DFT results

Q: What does r2SCAN+U+rVV10 give for CuReO4 (Fd-3m)?
A: The magnetic moment is 0.00 μB per atom.